[HSE06 on r²SCAN geometries] amorphous oxide with a metal composition of In:Ga:Zn = 10:1:1, In atom (bonded to 6 O; 3.30 Å from the defect) at interstitial H (charge -1; as H on metal; nearest metals Zn at 1.8 Å, In at 1.9 Å, In at 2.9 Å, In at 3.3 Å and In at 3.4 Å) (remark: such values missed their lab check, which had only other elements; a learned potential made the glass; the structure isn't a minimum in HSE06; usually not the lowest form at this charge): indium-115 quadrupolar coupling C_Q = 235 MHz
[LAK on r²SCAN geometries] In2O3 with an amorphous structure, In atom (bonded to 6 O at 2.06 to 2.33 Å), defect-free, quenched sample 5 (remark: such values missed their lab check, which had only other elements; a learned potential made the glass): indium-115 quadrupolar coupling C_Q = -183 MHz
[LAK on r²SCAN geometries] amorphous In-Ga-Zn oxide (In:Ga:Zn = 5:1:6), In atom (bonded to 5 O; 3.45 Å from the defect) at an O vacancy (charge 0; the missing O was bonded to 3 In; nearest metals In at 1.5 Å, In at 2.2 Å, In at 2.6 Å, In at 3.5 Å and Zn at 3.5 Å) (remark: such values missed their lab check, which had only other elements; a learned potential made the glass; includes a lasting rearrangement of the glass): indium-115 quadrupolar coupling C_Q = -116 MHz
[r²SCAN] amorphous In-Zn-O with In:Zn = 2:1, In atom (neighbours O at 2.06, 2.07, 2.14, 2.19 and 2.23 Å; nearest metal Zn at 3.04 Å; 2.48 Å from the defect) at an O vacancy (charge +2; the missing O was bonded to 3 In; nearest metals In at 2.0 Å, In at 2.5 Å, In at 3.4 Å, In at 3.5 Å and In at 3.7 Å) (remark: such values missed their lab check, which had only other elements; a learned potential made the glass): indium-115 quadrupolar coupling C_Q = 218 MHz, EFG tensor asymmetry = 0.83
[HSE06 on r²SCAN geometries] amorphous oxide with a metal composition of In:Ga:Zn = 3:1:1, In atom (bonded to 4 O and 1 H; to 5 O without the defect; 1.97 Å from the defect) at an O vacancy holding one H (charge -1; as H on metal; the missing O was bonded to 3 In and 1 Zn; nearest metals In at 2.0 Å, Zn at 2.2 Å, In at 2.3 Å, In at 2.3 Å and Ga at 3.0 Å) (remark: such values missed their lab check, which had only other elements; a learned potential made the glass; it may ionize in a larger cell; metals trap two of the electrons, and in HSE06 such forms are almost never as stable as charge +1; includes a lasting rearrangement of the glass; the sign means little, as η is near 1): indium-115 quadrupolar coupling C_Q = 197 MHz
[r²SCAN with semicore states] a-InGaZnO4 (cooling rate 3 K/ps), In atom (bonded to 5 O at 2.10 to 2.20 Å), defect-free, quenched sample 6 (remark: such values missed their lab check, which had only other elements; a learned potential made the glass): indium-115 quadrupolar coupling C_Q = 192 MHz
[r²SCAN] amorphous In-Ga oxide (In:Ga = 2:1), In atom (bonded to 6 O; 3.38 Å from the defect) at an O vacancy holding one H (charge +1; as H on metal; the missing O was bonded to 2 In and 1 Ga; nearest metals Ga at 1.9 Å, In at 2.1 Å, In at 2.2 Å, In at 3.4 Å and In at 3.6 Å) (remark: such values missed their lab check, which had only other elements; a learned potential made the glass; the sign means little, as η is near 1): indium-115 quadrupolar coupling C_Q = 306 MHz, EFG tensor asymmetry = 0.95
[r²SCAN] amorphous oxide with a metal composition of In:Ga:Zn = 1:1:4, In atom (bonded to 6 O; 2.91 Å from the defect) at interstitial H (charge +1; as a hydroxyl; nearest metals Zn at 2.4 Å, Zn at 2.4 Å, Zn at 2.4 Å, Zn at 2.6 Å and In at 2.7 Å) (remark: such values missed their lab check, which had only other elements; a learned potential made the glass; includes a lasting rearrangement of the glass): indium-115 quadrupolar coupling C_Q = 349 MHz, EFG tensor asymmetry = 0.53
[LAK on r²SCAN geometries] amorphous In-Zn-O with In:Zn = 1:1, In atom (bonded to 5 O at 2.05 to 2.32 Å), defect-free, quenched sample 6 (remark: such values missed their lab check, which had only other elements; a learned potential made the glass): indium-115 quadrupolar coupling C_Q = 241 MHz
[r²SCAN] amorphous In-Ga oxide (In:Ga = 1:2), In atom (with a share of the trapped electrons; neighbours O at 2.14, 2.15, 2.18 and 2.32 Å; nearest metal Ga at 2.68 Å; 4.67 Å from the defect) at an O vacancy holding one H (charge -1; as H on metal; the missing O was bonded to 3 Ga; nearest metals Ga at 2.0 Å, Ga at 2.0 Å, Ga at 2.6 Å, In at 3.2 Å and Ga at 3.3 Å) (remark: such values missed their lab check, which had only other elements; a learned potential made the glass; metals trap two of the electrons, and in HSE06 such forms are almost never as stable as charge +1): indium-115 quadrupolar coupling C_Q = 390 MHz, EFG tensor asymmetry = 0.44
[LAK on r²SCAN geometries] amorphous In-Zn oxide (In:Zn = 1:5), In atom (bonded to 4 O; 3.25 Å from the defect) at an O vacancy with one H 4.0 Å away (charge -1; as H on metal; the missing O was bonded to 4 Zn; the metals nearest to the vacant site are In at 1.9 Å, Zn at 2.0 Å, Zn at 2.0 Å, Zn at 2.0 Å and In at 3.2 Å) (remark: such values missed their lab check, which had only other elements; a learned potential made the glass; it may ionize in a larger cell; metals trap two of the electrons, and in HSE06 such forms are almost never as stable as charge +1): indium-115 quadrupolar coupling C_Q = 162 MHz
[r²SCAN with semicore states] amorphous In-Zn-O with In:Zn = 1:2, In atom (bonded to 6 O at 2.11 to 2.41 Å), defect-free, quenched sample 4 (remark: such values missed their lab check, which had only other elements; a learned potential made the glass; the sign means little, as η is near 1): indium-115 quadrupolar coupling C_Q = 200 MHz
[LAK on r²SCAN geometries] amorphous In-Ga-Zn oxide (In:Ga:Zn = 2:1:2), In atom (neighbours O at 2.03, 2.07, 2.08 and 2.11 Å; nearest metal Ga at 3.32 Å; 2.54 Å from the defect) at interstitial H (charge +1; as a hydroxyl; nearest metals In at 2.5 Å, In at 2.5 Å, In at 2.7 Å, Zn at 3.0 Å and In at 3.3 Å) (remark: such values missed their lab check, which had only other elements; a learned potential made the glass): indium-115 quadrupolar coupling C_Q = 219 MHz, EFG tensor asymmetry = 0.37
[r²SCAN with semicore states] amorphous In-Zn-O with In:Zn = 5:1, In atom (bonded to 5 O at 2.06 to 2.15 Å), defect-free, quenched sample 3 (remark: such values missed their lab check, which had only other elements; a learned potential made the glass): indium-115 quadrupolar coupling C_Q = 251 MHz
[r²SCAN with semicore states] amorphous In-Ga-O with In:Ga = 3:1, In atom (bonded to 6 O at 2.10 to 2.32 Å), defect-free, quenched sample 6 (remark: such values missed their lab check, which had only other elements; a learned potential made the glass): indium-115 quadrupolar coupling C_Q = 240 MHz
[r²SCAN] amorphous oxide with a metal composition of In:Ga:Zn = 1:2:1, In atom (bonded to 6 O; 2.91 Å from the defect) at an O vacancy holding one H (charge +1; as H on metal; the missing O was bonded to 1 In and 2 Ga; nearest metals Ga at 1.6 Å, Ga at 2.8 Å, In at 2.8 Å, In at 2.9 Å and Zn at 3.2 Å) (remark: such values missed their lab check, which had only other elements; a learned potential made the glass): indium-115 quadrupolar coupling C_Q = 221 MHz, EFG tensor asymmetry = 0.61
[LAK on r²SCAN geometries] amorphous oxide with a metal composition of In:Ga:Zn = 1:1:2, In atom (bonded to 6 O; 3.74 Å from the defect) at interstitial H (charge -1; as H on metal; nearest metals Zn at 1.6 Å, In at 1.9 Å, Ga at 2.5 Å, Ga at 3.0 Å and Ga at 3.4 Å) (remark: such values missed their lab check, which had only other elements; a learned potential made the glass; usually not the lowest form at this charge; includes a lasting rearrangement of the glass): indium-115 quadrupolar coupling C_Q = 135 MHz
[r²SCAN with semicore states] amorphous oxide with a metal composition of In:Ga:Zn = 4:1:1, In atom (bonded to 6 O at 2.07 to 2.48 Å), defect-free, quenched sample 7 (remark: such values missed their lab check, which had only other elements; a learned potential made the glass): indium-115 quadrupolar coupling C_Q = -272 MHz
[HSE06 on r²SCAN geometries] amorphous oxide with a metal composition of In:Ga:Zn = 3:2:1, In atom (bonded to 6 O; 2.74 Å from the defect) at interstitial H (charge -1; as a hydroxyl; nearest metals Ga at 2.4 Å, Ga at 2.5 Å, Zn at 2.5 Å, In at 2.7 Å and In at 2.7 Å) (remark: such values missed their lab check, which had only other elements; a learned potential made the glass; it may ionize in a larger cell; metals trap two of the electrons, and in HSE06 such forms are almost never as stable as charge +1): indium-115 quadrupolar coupling C_Q = 162 MHz
[LAK on r²SCAN geometries] amorphous In-Ga-Zn oxide (In:Ga:Zn = 2:1:1), In atom (bonded to 7 O; 2.88 Å from the defect) at interstitial H (charge +1; as a hydroxyl; nearest metals Zn at 2.5 Å, In at 2.5 Å, Ga at 2.7 Å, In at 2.7 Å and In at 2.9 Å) (remark: such values missed their lab check, which had only other elements; a learned potential made the glass; includes a lasting rearrangement of the glass): indium-115 quadrupolar coupling C_Q = -166 MHz
[r²SCAN] amorphous In-Ga-Zn oxide (In:Ga:Zn = 2:3:1), In atom (bonded to 5 O; 3.14 Å from the defect) at interstitial H (charge -1; as a hydroxyl; nearest metals Ga at 2.4 Å, Ga at 2.8 Å, Zn at 2.8 Å, In at 2.9 Å and In at 3.1 Å) (remark: such values missed their lab check, which had only other elements; a learned potential made the glass; it may ionize in a larger cell; metals trap two of the electrons, and in HSE06 such forms are almost never as stable as charge +1; includes a lasting rearrangement of the glass): indium-115 quadrupolar coupling C_Q = 129 MHz, EFG tensor asymmetry = 0.18
[r²SCAN] amorphous In-Zn-O with In:Zn = 1:3, In atom (bonded to 5 O; 3.80 Å from the defect) at interstitial H (charge -1; as H on metal; nearest metals Zn at 1.6 Å, Zn at 2.4 Å, Zn at 2.4 Å, Zn at 2.7 Å and Zn at 3.2 Å) (remark: such values missed their lab check, which had only other elements; a learned potential made the glass; usually not the lowest form at this charge; includes a lasting rearrangement of the glass; the sign means little, as η is near 1): indium-115 quadrupolar coupling C_Q = 335 MHz, EFG tensor asymmetry = 0.97
[r²SCAN with semicore states] amorphous In-Ga-O with In:Ga = 1:1, In atom (bonded to 6 O at 2.03 to 2.29 Å), defect-free, quenched sample 8 (remark: such values missed their lab check, which had only other elements; a learned potential made the glass): indium-115 quadrupolar coupling C_Q = -236 MHz
[LAK on r²SCAN geometries] amorphous oxide with a metal composition of In:Ga:Zn = 1:4:1, In atom (bonded to 4 O and 1 H; to 5 O without the defect; 1.92 Å from the defect) at interstitial H (charge -1; as H on metal; nearest metals Ga at 1.8 Å, In at 1.9 Å, Ga at 2.8 Å, Ga at 3.0 Å and Zn at 3.2 Å) (remark: such values missed their lab check, which had only other elements; a learned potential made the glass; usually not the lowest form at this charge): indium-115 quadrupolar coupling C_Q = 156 MHz